DFT results

Crystal & Space group & expt. & Method & Formation enthalpy [eV/atom] \\
\hline
B20 manganese monosilicide & P2$_1$3 & formation enthalpy = -58.62 kJ/mol & r2SCAN+rVV10 & -0.37 \\
Ti$_4$SiC$_2$ & Cmcm & - & DFT (r2SCAN) & -0.88 \\
HfTa$_2$C$_2$ (hafnium tantalum carbide) & Immm & - & DFT (r2SCAN) & -0.77 \\
ZnBeTe$_2$ (zinc beryllium telluride) & I$\bar{4}$2d & - & DFT (r2SCAN) & -0.51 \\
Nb$_2$FeCo$_3$ intermetallic & P6$_3$/mmc & - & DFT (r2SCAN) & -0.07 \\
Cu$_2$InAlO$_4$ (copper indium aluminum oxide) & P$\bar{3}$m1 & - & DFT (r2SCAN) & -1.71 \\
Mg$_2$Co$_5$B$_4$ (magnesium cobalt boride) & Pbam & - & DFT (r2SCAN) & -0.19 \\
SrCuF$_4$ (strontium copper fluoride) & I4/mcm & - & r2SCAN+U & -3.08 \\
Cu$_2$B$_2$SeS$_3$ & C2 & - & DFT (r2SCAN) & -0.37 \\
Sr$_2$CuCoN$_2$ (strontium copper cobalt nitride) & Pmmm & - & DFT (r2SCAN) & -0.55 \\
Rh2TeO6 & Pnnm & - & r2SCANh & -1.04 \\
ScZr$_3$N$_4$ (scandium zirconium nitride) & Pm$\bar{3}$m & - & DFT (r2SCAN) & -2.03 \\
BaAu$_3$Cd$_2$ intermetallic & Pnma & - & DFT (r2SCAN) & -0.53 \\
AgMg$_2$InSe$_4$ (silver magnesium indium selenide) & Cm & - & hybrid DFT (HSE06) & -0.96 \\
Nd$_2$Zn$_2$Ga$_3$ intermetallic & Cmcm & - & DFT (r2SCAN) & -0.64 \\
Li$_2$HgSiTe$_4$ & I$\bar{4}$2m & - & DFT (r2SCAN) & -0.54 \\
MnRhSi (manganese rhodium silicide) & Pnma & - & DFT (r2SCAN) & -0.72 \\
Ca$_3$In$_2$O$_6$ (calcium indium oxide) & Pbam & - & DFT (r2SCAN) & -2.58 \\
LiBiSnTe$_3$ (lithium bismuth tin telluride) & Imm2 & - & r2SCAN+rVV10 & -0.48 \\
tetragonal Mo5Si3 & I4/mcm & formation enthalpy = -74 kcal/mol (298 K) & r2SCAN+rVV10 & -0.41 \\
CuAlSnSe$_4$ (copper aluminum tin selenide) & I$\bar{4}$ & - & r2SCAN+rVV10 & -0.60 \\
cubic antiperovskite Ba$_3$SnO & - & - & DFT (r2SCAN) & -1.62 \\
TiTa2Mo & F-43m & - & DFT (r2SCAN) & 0.01 \\
Lu2Mo3O12 & Pbcn & - & hybrid DFT (HSE06) & -2.57 \\
CaPd$_5$Ge (calcium palladium germanide) & P4/mmm & - & DFT (r2SCAN) & -0.55 \\
MgRuSn4 & I4/mcm & - & DFT-PBEsol & -0.24 \\
BaCu$_2$Ga intermetallic & R$\bar{3}$m & - & DFT (r2SCAN) & -0.25 \\
SmCuSn intermetallic & P6$_3$/mmc & - & DFT (r2SCAN) & -0.65 \\
Zr$_3$PtC (zirconium platinum carbide) & Cmcm & - & DFT (r2SCAN) & -0.95 \\
NaAu$_4$Ga$_2$ intermetallic & P2$_1$/c & - & DFT (r2SCAN) & -0.30 \\
TiTe$_3$ (titanium tritelluride) & P2$_1$/m & - & rev-vdW-DF2 & -0.51 \\
clinopyroxene ZnSiO3 & C2/c & formation enthalpy = -1262 kJ/mol (monoclinic, 298 K) & DFT (r2SCAN) & -2.46 \\